Simulation summary

compound & system & method & remark & Rice-Wang strengthening energy per solute atom (positive = strengthening, negative = embrittling), solute left at its as-cleaved site [eV] \\
\hline
B in hcp Ru at the symmetric tilt grain boundary with boundary plane (11$\bar{2}$3) and rotation axis [1$\bar{1}$00] & one solute atom per 0.83 nm² & DFT (PBEsol) & only its sign in r2SCAN was checked against measurements & 0.25 \\